r²SCAN run on O vacancy holding two H in amorphous In-Ga oxide (In:Ga = 1:5), sample of 8 electron-trapping sites, Fermi energy at the conduction band edge (remark: a learned potential made the glass; not checked against measurements) finished: fraction of sites with stable charge state +2 = 88 %, fraction of sites with stable charge state 0 = 12 %